Calculated properties

formula	space group	case	functional	energy of formation [eV]
CdMgO3Zn	P2/m	neutral Zn vacancy (site 1 of 2), 24-atom supercell, referenced to the pure elements	SevenNet-l3i5 (machine-learned potential)	3.3